Relaxed structures from a DFT study of these cases:
- Se on Si's site with added H near the interface of SiO2 on Si(001)
- Se on Si's site near the interface of SiO2 on Si(001)

They can include metastable forms and reference structures, such as a clean host or a free molecule. Learned potentials proposed many of the starting structures, and made any amorphous part.

A periodic cell (H6O86SeSi165, charge +1, net moment 1 μB), relaxed in HSE06:
258
Lattice="12.1738 0 0 0 12.1738 0 -0.3008 0.1299 29.8115" pbc="T T T"
O 0.968 8.332 0.035
O 5.979 6.086 0.13
Si 9.37 11.264 0.133
O 3.816 1.382 0.252
Si 2.461 8.957 0.416
O 10.427 10.11 0.51
Si 2.264 0.928 0.562
Si 4.489 5.563 0.643
Si 5.296 1.922 0.714
Si 7.467 6.628 0.688
Si 11.727 7.686 0.651
Si 7.128 10.576 0.651
Si 11.906 3.916 0.759
Si 9.561 3.297 0.92
O 9.875 0.321 1.034
Si 2.325 10.987 1.697
Si 3.522 7.348 1.832
Si 6.118 0.084 1.942
Si 7.209 8.599 1.949
Si 10.912 9.44 1.942
Si 1.116 2.442 1.967
Si 12.103 5.878 2.003
Si 4.825 3.745 2.074
Si 8.417 4.98 2.056
Si 9.661 1.407 2.238
Si 5.327 8.019 3.246
Si 0.52 10.424 3.178
Si 4.175 11.568 3.154
Si 2.922 3.153 3.319
Si 1.77 6.65 3.267
Si 9.042 9.102 3.346
Si 7.804 0.697 3.449
Si 6.643 4.293 3.418
Si 10.25 5.567 3.402
Si 11.584 1.792 3.462
Si 1.129 8.557 4.548
Si 3.547 1.232 4.56
Si 5.994 6.189 4.643
Si 4.751 9.813 4.631
Si 10.875 3.688 4.7
Si 2.367 4.927 4.727
Si 8.442 10.971 4.679
Si -0.048 12.117 4.73
Si 7.204 2.493 4.796
Si 9.653 7.354 4.772
Si 1.782 0.623 6.013
Si 5.329 1.846 6.018
Si 0.521 4.315 6.045
Si 4.205 5.54 6.038
Si 11.526 7.984 6.021
Si 2.931 9.167 5.973
Si 6.589 10.379 6.01
Si 9.063 3.084 6.084
Si 7.799 6.744 6.062
Si 10.261 11.572 6.05
Si 5.984 0.034 7.372
Si 9.67 1.243 7.402
Si 1.144 2.466 7.362
Si 4.778 3.689 7.376
Si 8.424 4.913 7.416
Si 12.098 6.144 7.384
Si 3.569 7.364 7.372
Si 7.194 8.57 7.402
Si 10.876 9.769 7.413
Si 2.36 10.981 7.37
Si 7.818 0.649 8.726
Si 11.499 1.875 8.741
Si 2.96 3.085 8.727
Si 10.27 5.532 8.742
Si 1.752 6.733 8.73
Si 0.528 10.422 8.739
Si 4.17 11.589 8.736
Si 6.595 4.279 8.76
Si 5.384 7.944 8.765
Si 9.03 9.163 8.752
Si 1.115 8.565 10.05
Si -0.072 0.072 10.112
Si 3.57 1.261 10.081
Si 7.237 2.466 10.108
Si 10.9 3.711 10.108
Si 2.373 4.907 10.09
Si 5.98 6.102 10.136
Si 9.605 7.318 10.103
Si 4.79 9.781 10.098
Si 8.427 11.008 10.087
Si 5.401 1.845 11.437
Si 11.443 7.994 11.388
Si 2.924 9.181 11.397
Si 10.247 11.655 11.434
Si 1.752 0.693 11.467
Si 9.068 3.108 11.459
Si 0.592 4.282 11.469
Si 4.158 5.464 11.518
Si 7.812 6.678 11.505
Si 6.607 10.4 11.452
Si 12.031 6.144 12.686
Si 10.796 9.796 12.741
Si 2.337 10.99 12.744
Si 9.682 1.31 12.82
Si 3.578 7.395 12.761
Si 7.161 8.541 12.773
Si 6.008 12.223 12.82
Si 1.202 2.496 12.91
Si 4.827 3.621 12.86
Si 8.457 4.863 12.908
Si 0.475 10.39 14.028
Si 8.966 9.207 14.099
Si 4.166 11.504 14.105
Si 7.837 0.75 14.16
Si 11.501 1.916 14.207
Si 10.366 5.514 14.192
Se 1.681 6.738 14.175
Si 5.364 7.946 14.19
Si 3.103 2.915 14.296
Si 6.604 4.205 14.282
Si 9.706 7.411 15.399
Si 8.38 11.068 15.43
Si -0.096 12.174 15.424
Si 5.989 6.128 15.491
Si 1.033 8.65 15.493
Si 4.809 9.771 15.541
Si 3.624 1.011 15.62
Si 10.971 3.724 15.639
Si 7.168 2.381 15.76
Si 2.74 4.496 15.933
Si 7.953 6.593 16.641
Si 10.295 11.418 16.717
Si 11.241 8.427 16.842
Si 2.878 9.296 16.777
Si 6.463 10.931 16.78
Si 1.793 12.224 16.808
Si 8.919 3.561 16.886
Si 5.546 1.034 17.014
Si 0.722 4.236 17.009
O 8.326 5.073 17.103
Si 4.495 5.451 17.154
O 10.779 9.933 17.21
O 2.273 10.726 17.276
O 0.495 5.728 17.617
H 10.052 0.099 17.906
H 5.237 4.392 17.9
O 7.849 7.627 17.893
O 3.087 8.303 18.065
O 1.31 0.697 18.214
O 6.91 10.156 18.162
O 0.89 3.256 18.301
O 11.386 7.79 18.325
O 9.249 3.106 18.419
Si 4.188 7.255 18.664
Si 11.769 6.312 18.829
Si 7.043 8.678 18.813
O 5.544 8.095 18.945
O 10.441 5.422 18.971
Si 1.563 2.021 19.093
Si 4.582 1.326 19.222
O 3.177 2.183 19.233
Si 9.713 4.127 19.603
O 4.282 12.004 19.807
O 3.747 6.718 20.146
O 5.612 2.099 20.198
O 0.445 6.359 20.174
O 7.844 8.813 20.199
O 8.45 4.649 20.436
O 0.792 1.862 20.502
O 10.789 3.361 20.488
H 2.118 10.982 20.643
O 6.107 5.734 20.797
O 7.989 1.434 21.082
H 2.439 7.957 21.127
Si 3.453 11.376 21.085
O 10.578 0.839 21.162
Si 11.539 2.146 21.212
O 8.718 11.125 21.151
Si 4.736 6.345 21.403
Si 6.55 2.012 21.515
Si 7.303 4.919 21.52
Si 8.124 9.678 21.542
Si 9.099 0.419 21.677
Si 0.553 6.963 21.667
O 4.218 10.091 21.697
O 1.723 8.066 21.756
O 6.745 3.51 22.083
O 11.334 7.663 22.054
O 3.361 0.347 22.223
O 5.065 7.689 22.217
O 4.035 5.217 22.308
O 6.724 9.797 22.318
O 9.191 8.998 22.516
O 0.796 5.692 22.633
Si 5.239 9.246 22.608
O 5.863 1.083 22.655
O 11.775 2.627 22.733
O 7.794 5.813 22.773
Si 4.339 1.136 23.231
O 3.899 2.682 23.185
O 9.977 4.552 23.211
Si 10.397 8.224 23.228
O 9.021 0.535 23.288
Si 3.888 4.23 23.583
Si 11.011 3.498 23.862
Si 8.969 5.631 23.871
O 9.756 7.016 24.099
Si 1.086 5.313 24.167
O 11.274 9.145 24.232
O 4.992 9.416 24.204
O 2.469 4.519 24.275
O 11.291 0.233 24.486
Si 9.845 0.933 24.612
O 4.242 0.456 24.701
O -0.072 4.32 24.721
O 5.052 4.518 24.674
O 10.108 2.517 24.767
O 1.145 6.667 25.026
O 1.693 11.999 24.977
O 4.807 7.05 25.164
O 8.405 5.106 25.28
Si 5.434 8.505 25.474
O 7.057 8.502 25.632
Si 0.219 12.151 25.625
Si 11.178 9.369 25.842
Si 3.081 12.278 25.776
O 9.056 0.452 25.912
Si 4.951 5.608 25.866
O 9.589 9.415 26.114
O -0.243 10.739 26.305
Si 1.123 7.37 26.476
O 2.26 8.518 26.515
O 0.316 1.303 26.593
O 11.869 8.126 26.634
Si 8.076 9.267 26.639
O 2.907 1.391 26.75
O 3.299 11.005 26.739
Si 7.759 5.067 26.753
O 3.688 5.217 26.773
O 6.288 5.726 26.75
O 7.467 10.754 26.841
O 4.809 8.984 26.892
O 7.471 3.55 27.204
Si 8.283 12.1 27.204
Si 3.314 9.482 27.265
Si 1.557 1.924 27.475
O 1.75 3.544 27.636
O 1.397 6.198 27.579
O 7.278 1.038 27.784
Si 2.485 4.998 27.814
O 8.729 5.877 27.773
O 8.172 8.471 28.04
Si 7.288 2.518 28.423
O 9.328 11.739 28.383
Si 8.74 7.152 28.801
O 1.276 1.217 28.907
O 3.007 9.391 28.855
H -0.169 4.283 29.163
H 6.036 10.488 29.224
O 5.894 2.604 29.26
O 3.166 5.171 29.277
O 10.262 7.423 29.349
O 8.551 2.814 29.379

A periodic cell (H6O86SeSi165), relaxed in HSE06:
258
Lattice="12.1738 0 0 0 12.1738 0 -0.3008 0.1299 29.8115" pbc="T T T"
O 0.963 8.338 0.034
O 5.975 6.091 0.13
Si 9.364 11.271 0.136
O 3.813 1.389 0.248
Si 2.457 8.963 0.418
O 10.424 10.12 0.513
Si 2.261 0.934 0.564
Si 4.486 5.569 0.647
Si 5.292 1.928 0.716
Si 7.462 6.634 0.693
Si 11.722 7.693 0.656
Si 7.123 10.581 0.656
Si 11.903 3.924 0.764
Si 9.558 3.305 0.925
O 9.866 0.335 1.028
Si 2.32 10.993 1.699
Si 3.517 7.353 1.834
Si 6.113 0.09 1.946
Si 10.908 9.447 1.947
Si 1.113 2.447 1.969
Si 12.098 5.885 2.007
Si 7.204 8.604 1.953
Si 4.821 3.751 2.076
Si 8.412 4.987 2.061
Si 9.656 1.413 2.24
Si 0.516 10.429 3.183
Si 4.169 11.573 3.157
Si 2.919 3.158 3.324
Si 1.765 6.656 3.272
Si 5.321 8.024 3.251
Si 6.638 4.298 3.422
Si 10.245 5.573 3.408
Si 9.038 9.106 3.35
Si 7.8 0.703 3.453
Si 11.579 1.796 3.463
Si 3.542 1.237 4.566
Si 5.988 6.194 4.649
Si 1.124 8.562 4.555
Si 4.742 9.819 4.634
Si 10.871 3.692 4.704
Si 2.363 4.932 4.732
Si 8.436 10.975 4.683
Si 12.121 12.123 4.735
Si 7.199 2.498 4.8
Si 9.648 7.359 4.779
Si 1.777 0.628 6.02
Si 5.324 1.851 6.025
Si 4.199 5.544 6.045
Si 11.52 7.988 6.029
Si 2.925 9.171 5.981
Si 6.58 10.385 6.012
Si 9.059 3.088 6.088
Si 0.517 4.319 6.051
Si 7.793 6.749 6.068
Si 10.255 11.574 6.054
Si 5.978 0.039 7.377
Si 9.665 1.245 7.405
Si 1.139 2.47 7.37
Si 4.773 3.693 7.385
Si 8.421 4.917 7.422
Si 12.093 6.147 7.392
Si 3.562 7.367 7.381
Si 7.181 8.576 7.403
Si 10.87 9.774 7.42
Si 2.353 10.986 7.378
Si 7.812 0.655 8.731
Si 11.492 1.878 8.745
Si 2.954 3.092 8.738
Si 1.746 6.736 8.741
Si 9.015 9.17 8.75
Si 0.523 10.425 8.749
Si 4.165 11.593 8.743
Si 6.591 4.283 8.766
Si 10.265 5.536 8.751
Si 5.377 7.947 8.775
Si -0.075 0.078 10.119
Si 3.564 1.265 10.088
Si 7.233 2.47 10.115
Si 10.899 3.713 10.114
Si 2.366 4.911 10.106
Si 5.972 6.103 10.146
Si 9.594 7.328 10.101
Si 1.109 8.569 10.061
Si 4.778 9.783 10.108
Si 8.42 11.012 10.091
Si 5.395 1.849 11.444
Si 11.428 7.992 11.382
Si 2.923 9.168 11.414
Si 10.242 11.661 11.438
Si 1.749 0.7 11.478
Si 9.065 3.116 11.465
Si 0.575 4.297 11.479
Si 4.154 5.473 11.53
Si 7.806 6.681 11.509
Si 6.602 10.4 11.457
Si 12.001 6.157 12.673
Si 10.805 9.801 12.737
Si 2.335 10.989 12.743
Si 9.683 1.319 12.823
Si 3.588 7.392 12.777
Si 7.164 8.544 12.78
Si 6.004 12.224 12.82
Si 1.209 2.511 12.915
Si 4.804 3.62 12.864
Si 8.444 4.866 12.918
Si 0.477 10.394 14.032
Si 8.976 9.213 14.095
Si 4.165 11.495 14.104
Si 7.833 0.758 14.157
Si 11.504 1.928 14.209
Si 10.356 5.525 14.184
Se 1.683 6.708 14.213
Si 5.371 7.942 14.192
Si 3.096 2.936 14.326
Si 6.585 4.21 14.279
Si 9.712 7.42 15.399
Si 8.379 11.074 15.421
Si -0.093 12.178 15.419
Si 5.988 6.129 15.499
Si 1.021 8.668 15.498
Si 4.804 9.76 15.538
Si 3.622 1.017 15.603
Si 10.988 3.745 15.631
Si 7.168 2.392 15.755
Si 2.743 4.587 15.877
Si 7.957 6.597 16.629
Si 10.29 11.428 16.709
Si 11.243 8.45 16.842
Si 2.863 9.307 16.774
Si 6.458 10.93 16.766
Si 1.802 12.232 16.8
Si 8.934 3.57 16.871
Si 5.544 1.035 16.998
Si 0.766 4.256 16.988
O 8.345 5.081 17.102
Si 4.49 5.438 17.154
O 10.745 9.944 17.231
O 2.313 10.754 17.298
O 0.492 5.736 17.618
H 10.044 0.124 17.889
H 5.26 4.429 17.946
O 7.843 7.623 17.893
O 3.083 8.318 18.069
O 1.307 0.716 18.202
O 6.909 10.159 18.154
O 0.901 3.282 18.298
O 11.386 7.804 18.326
O 9.258 3.114 18.41
Si 4.185 7.258 18.643
Si 11.769 6.323 18.82
Si 7.037 8.679 18.801
O 10.437 5.441 18.985
O 5.539 8.101 18.952
Si 1.565 2.039 19.077
Si 4.587 1.334 19.204
O 3.179 2.185 19.241
Si 9.711 4.136 19.592
O 4.297 12.014 19.81
O 3.745 6.727 20.138
O 5.614 2.107 20.19
O 0.444 6.368 20.171
O 7.838 8.82 20.192
O 8.446 4.646 20.434
O 0.789 1.874 20.489
O 10.778 3.37 20.493
H 2.126 10.989 20.631
O 6.108 5.744 20.798
O 7.989 1.442 21.086
H 2.44 7.944 21.106
Si 3.459 11.386 21.075
O 10.578 0.845 21.163
Si 11.54 2.154 21.2
O 8.716 11.131 21.152
Si 4.732 6.356 21.39
Si 6.546 2.021 21.507
Si 7.301 4.923 21.513
Si 8.121 9.681 21.531
Si 9.098 0.426 21.673
Si 0.556 6.967 21.659
O 4.221 10.104 21.699
O 1.742 8.053 21.757
O 6.739 3.516 22.083
O 11.345 7.679 22.057
O 3.354 0.351 22.221
O 5.06 7.694 22.218
O 4.035 5.225 22.301
O 6.727 9.797 22.322
O 9.192 9.002 22.507
O 0.786 5.694 22.631
Si 5.239 9.252 22.603
O 5.858 1.092 22.651
O 11.777 2.628 22.727
O 7.795 5.813 22.772
Si 4.334 1.143 23.223
O 3.892 2.689 23.185
O 9.981 4.557 23.213
Si 10.397 8.232 23.222
O 9.02 0.537 23.287
Si 3.888 4.24 23.573
Si 11.015 3.499 23.855
Si 8.971 5.636 23.867
O 9.757 7.022 24.093
Si 1.084 5.318 24.162
O 11.266 9.154 24.234
O 4.991 9.422 24.201
O 2.473 4.534 24.272
O 11.29 0.235 24.487
Si 9.844 0.937 24.608
O 4.237 0.464 24.697
O -0.067 4.317 24.719
O 5.051 4.525 24.668
O 10.111 2.521 24.764
O 1.136 6.672 25.023
O 1.69 12.002 24.977
O 4.802 7.057 25.164
O 8.409 5.114 25.28
Si 5.43 8.511 25.471
O 7.053 8.508 25.634
Si 0.217 12.155 25.626
Si 11.173 9.374 25.843
Si 3.079 12.284 25.772
O 9.058 0.458 25.912
Si 4.949 5.612 25.861
O 9.585 9.419 26.12
O -0.246 10.744 26.308
Si 1.121 7.375 26.473
O 2.257 8.524 26.509
O 0.314 1.308 26.593
O 11.867 8.131 26.634
Si 8.07 9.273 26.642
O 2.905 1.396 26.748
O 6.287 5.732 26.744
O 3.297 11.011 26.736
Si 7.759 5.076 26.751
O 3.689 5.219 26.77
O 7.464 10.762 26.838
O 4.805 8.989 26.889
O 7.469 3.559 27.205
Si 8.282 12.107 27.203
Si 3.31 9.487 27.263
Si 1.556 1.928 27.476
O 1.75 3.548 27.634
O 1.398 6.203 27.575
O 7.28 1.048 27.78
Si 2.485 5.003 27.813
O 8.725 5.888 27.772
O 8.164 8.479 28.044
Si 7.287 2.527 28.425
O 9.323 11.741 28.383
Si 8.734 7.16 28.806
O 1.275 1.222 28.907
O 3 9.396 28.851
H -0.174 4.29 29.166
H 6.035 10.495 29.226
O 5.891 2.608 29.259
O 3.166 5.177 29.275
O 10.257 7.433 29.349
O 8.549 2.825 29.379

A periodic cell (H7O86SeSi165, charge -1), relaxed in r2SCAN:
259
Lattice="12.1738 0 0 0 12.1738 0 -0.3008 0.1299 29.8115" pbc="T T T"
O 5.982 6.08 0.097
Si 9.366 11.26 0.111
O 3.82 1.398 0.198
Si 2.469 8.957 0.409
Si 2.27 0.932 0.534
O 10.427 10.101 0.477
Si 4.496 5.561 0.644
Si 11.737 7.688 0.635
Si 7.122 10.577 0.629
Si 5.296 1.931 0.696
Si 11.917 3.92 0.729
Si 7.469 6.628 0.673
Si 9.569 3.297 0.893
O 9.885 0.324 0.998
Si 2.328 10.992 1.678
Si 3.526 7.348 1.825
Si 6.119 0.09 1.923
Si 1.127 2.443 1.94
Si 7.211 8.6 1.932
Si 10.916 9.442 1.924
Si 8.424 4.979 2.033
Si 12.11 5.878 1.983
Si 4.832 3.744 2.07
Si 9.669 1.405 2.215
Si 4.175 11.572 3.143
Si 5.332 8.018 3.24
Si 0.52 10.427 3.165
Si 2.925 3.151 3.311
Si 1.771 6.649 3.261
Si 9.048 9.104 3.331
Si 7.812 0.699 3.432
Si 11.593 1.791 3.44
Si 6.654 4.297 3.406
Si 10.256 5.565 3.389
Si 1.126 8.557 4.544
Si 3.548 1.233 4.559
Si 5.996 6.187 4.643
Si 4.747 9.813 4.623
Si 10.888 3.682 4.687
Si 2.369 4.925 4.723
Si 8.444 10.972 4.672
Si -0.044 12.122 4.721
Si 7.213 2.496 4.782
Si 9.654 7.354 4.762
Si 1.783 0.625 6.017
Si 5.338 1.856 6.009
Si 0.524 4.315 6.048
Si 4.204 5.539 6.041
Si 11.524 7.982 6.024
Si 2.929 9.164 5.974
Si 6.585 10.38 6.001
Si 9.078 3.076 6.07
Si 7.802 6.741 6.061
Si 10.266 11.57 6.051
Si 5.985 0.043 7.354
Si 9.673 1.24 7.409
Si 1.147 2.468 7.374
Si 4.778 3.686 7.381
Si 8.439 4.898 7.401
Si -0.075 6.143 7.396
Si 3.56 7.36 7.379
Si 7.175 8.567 7.397
Si 10.881 9.769 7.424
Si 2.362 10.983 7.373
Si 7.812 0.642 8.727
Si 2.954 3.099 8.75
Si 6.614 4.27 8.739
Si 9.012 9.163 8.743
Si 4.182 11.595 8.726
Si 11.5 1.879 8.759
Si 10.267 5.528 8.753
Si 1.747 6.729 8.756
Si 5.373 7.937 8.777
Si 0.54 10.414 8.761
Si -0.067 0.072 10.131
Si 3.56 1.258 10.086
Si 7.228 2.456 10.107
Si 10.901 3.713 10.137
Si 2.37 4.913 10.139
Si 5.964 6.067 10.127
Si 9.575 7.321 10.098
Si 1.137 8.567 10.087
Si 4.769 9.787 10.099
Si 8.413 10.998 10.098
Si 5.388 1.84 11.445
Si 11.414 8.014 11.364
Si 2.981 9.11 11.434
Si 10.239 11.654 11.44
Si 1.759 0.69 11.501
Si 9.047 3.105 11.469
Si 0.569 4.321 11.525
Si 4.171 5.506 11.538
Si 7.775 6.67 11.505
Si 6.595 10.368 11.466
Si 11.851 6.169 12.698
Si 10.8 9.802 12.749
Si 2.343 10.947 12.741
Si 9.674 1.308 12.831
Si 3.527 7.331 12.819
Si 7.159 8.518 12.817
Si 5.994 12.206 12.817
Si 4.773 3.609 12.858
Si 8.345 4.832 12.912
Si 1.186 2.503 12.955
Si 0.472 10.391 14.038
Si 8.98 9.199 14.108
Si 4.165 11.451 14.115
Si 7.818 0.741 14.153
Si 11.486 1.904 14.248
Si 10.218 5.503 14.179
Si 5.343 7.885 14.154
Si 6.529 4.178 14.291
Si 3.104 2.877 14.351
Se 1.043 6.619 14.485
H 3.097 5.798 15.27
Si 9.695 7.421 15.444
Si 8.349 11.056 15.418
Si 5.984 6.101 15.529
Si 0.885 8.648 15.54
Si 4.784 9.689 15.54
Si -0.12 12.144 15.467
Si 3.615 0.946 15.635
Si 10.978 3.761 15.619
Si 7.17 2.375 15.758
Si 2.92 4.527 16.008
Si 7.944 6.579 16.653
Si 2.821 9.207 16.744
Si 10.223 11.437 16.749
Si 6.434 10.879 16.774
Si 1.789 12.152 16.839
Si 8.941 3.55 16.878
Si 11.169 8.509 16.932
Si 5.558 1.002 17.004
Si 0.779 4.299 16.952
O 8.357 5.064 17.132
Si 4.685 5.328 17.333
O 2.26 10.647 17.311
O 10.594 9.966 17.387
O 0.54 5.737 17.68
H 9.972 0.204 17.874
O 7.794 7.555 17.961
O 3.071 8.193 18.029
O 0.926 3.215 18.187
H 5.516 4.413 18.168
O 6.927 10.134 18.171
O 1.349 0.633 18.269
O 9.265 3.094 18.427
O 11.379 7.816 18.396
Si 4.202 7.216 18.685
Si 11.777 6.327 18.847
Si 7.022 8.66 18.837
Si 1.579 2.021 19.05
O 10.44 5.441 18.98
O 5.503 8.138 19.029
Si 4.602 1.341 19.187
O 3.192 2.199 19.222
Si 9.706 4.142 19.588
O 4.309 12.021 19.805
O 5.61 2.128 20.195
O 0.446 6.342 20.207
O 3.719 6.731 20.191
O 7.837 8.802 20.229
O 8.434 4.656 20.425
O 0.799 1.924 20.472
O 10.774 3.401 20.518
H 2.132 10.992 20.619
O 6.089 5.743 20.812
O 8.003 1.464 21.066
H 2.443 7.937 21.149
O 8.725 11.14 21.127
Si 3.464 11.393 21.061
O 10.596 0.86 21.154
Si 11.551 2.179 21.196
Si 4.726 6.368 21.426
Si 6.556 2.032 21.5
Si 7.298 4.933 21.515
Si 8.131 9.694 21.542
Si 9.11 0.437 21.647
Si 0.561 6.941 21.692
O 4.224 10.112 21.697
O 1.749 8.028 21.813
O 6.749 3.522 22.101
O 11.343 7.655 22.08
O 3.354 0.363 22.208
O 5.088 7.71 22.239
O 6.739 9.834 22.342
O 4.035 5.247 22.359
O 9.209 9.035 22.531
O 5.874 1.084 22.638
Si 5.25 9.274 22.607
O 11.795 2.638 22.732
O 0.788 5.663 22.661
O 7.803 5.838 22.762
Si 4.349 1.139 23.21
O 3.912 2.688 23.19
O 9.995 4.577 23.21
Si 10.405 8.24 23.239
O 9.018 0.532 23.265
Si 3.894 4.233 23.609
Si 11.016 3.503 23.856
Si 8.973 5.651 23.864
O 9.753 7.04 24.121
Si 1.085 5.298 24.196
O 11.298 9.158 24.24
O 4.987 9.446 24.207
O 2.473 4.504 24.315
O 11.296 0.232 24.459
Si 9.845 0.931 24.586
O 4.257 0.446 24.68
O 10.097 2.518 24.747
O 5.06 4.506 24.708
O -0.076 4.305 24.753
O 1.135 6.663 25.044
O 1.701 11.996 24.957
O 4.815 7.056 25.131
O 8.393 5.111 25.264
Si 5.441 8.511 25.455
O 7.069 8.497 25.601
Si 0.225 12.165 25.603
Si 11.186 9.388 25.848
Si 3.093 12.276 25.754
O 9.061 0.444 25.889
Si 4.957 5.629 25.872
O 9.592 9.439 26.103
O -0.236 10.762 26.31
Si 1.122 7.38 26.489
O 2.268 8.523 26.5
O 0.322 1.331 26.551
O 11.87 8.145 26.65
Si 8.075 9.27 26.62
O 2.917 1.399 26.719
Si 7.759 5.081 26.744
O 3.316 11.005 26.722
O 3.683 5.274 26.778
O 6.293 5.762 26.758
O 7.451 10.756 26.811
O 4.825 8.974 26.884
O 7.458 3.56 27.18
Si 8.276 12.098 27.181
Si 3.329 9.481 27.257
Si 1.566 1.935 27.449
O 1.762 3.556 27.605
O 1.387 6.213 27.601
O 7.271 1.043 27.75
Si 2.483 5.014 27.82
O 8.746 5.882 27.754
O 8.17 8.474 28.02
Si 7.287 2.523 28.401
O 9.325 11.73 28.353
Si 8.744 7.157 28.793
O 3.024 9.389 28.843
O 1.278 1.213 28.871
H -0.16 4.292 29.13
O 5.893 2.619 29.234
H 6.04 10.491 29.193
O 8.565 2.805 29.341
O 3.164 5.155 29.281
O 10.274 7.435 29.317
O 0.675 8.465 29.807
